First-principles data

| formula | symmetry | case | measured | functional | calculated bandgap [eV] |
|---|---|---|---|---|---|
| RbSr(CO3)F | P-6m2 | - | - | HSE06 | 5.98 |
| orthorhombic Sr2ScGaO5 | - | - | - | DD-RSH-CAM with spin-orbit coupling | 6.00 |
| TlPd2Te3 | P-3m1 | - | - | HSE06 | 0.00 |
| Ca7SiN6 | Pbcn, no. 60 | - | - | r2SCAN | 2.35 |
| γ-WO3 | - | - | band gap 2.6 eV | HSE06 | 2.93 |
| Ba2CrNbO6 | R-3m, no. 166 | - | - | HSE06 | 3.80 |
| Zn2SiO4 | Pnma, no. 62 | - | Zn2SiO4 (willemite, R-3): band gap 5.4 eV | HSE06 | 4.67 |
| CdAl4As4S | P1, no. 1 | - | - | DD-RSH-CAM with spin-orbit coupling | 2.57 |
| Ag3Ge5P6 | I-43m, no. 217 | - | band gap 0.76 eV (single crystal, p-type) | HSE06 | 0.93 |
| defect chalcopyrite ZnGa2S4 | I-4, no. 82 | - | - | evGW0 | 4.17 |
| NaTi8O13 | R-3 | - | - | r2SCAN | 0.00 |
| Ca8Fe5Al3O20 | Pm, no. 6 | - | - | r2SCAN+U | 2.05 |
| In4SnSe8 | R3m, no. 160 | - | - | HSE06 | 0.46 |
| Ag2ZnIn2S5 | C2221, no. 20 | - | - | HSE06 | 1.72 |
| Cd2ZnS3 | Imm2, no. 44 | - | - | r2SCAN | 1.77 |
| RaCu2O2 | I41/amd | - | - | r2SCAN | 1.64 |
| BeTe | F-43m, no. 216 | - | band gap 2.8 eV (zinc blende, 300 K, indirect, optical reflection) | r2SCAN+rVV10 | 2.29 |
| Cd4BeS5 | I-4 | - | - | HSE06 | 2.60 |
| Nb6Mo3Ru | P21/m, no. 11 | - | - | r2SCAN+rVV10 | 0.00 |
| HfNb2O7 | Pa-3, no. 205 | - | - | HSE06 | 5.39 |
| ordered Sn0.25Si0.75 | P-4m2, no. 115 | - | - | r2SCAN | 0.39 |
| CsHg2I5 | P21/m | - | - | DD-RSH-CAM with spin-orbit coupling | 2.91 |
| Y4Ga2O | Cmce | no spin | - | r2SCAN | 0.00 |
| W5N6 | P63/mcm, no. 193 | - | - | HSE06 | 0.00 |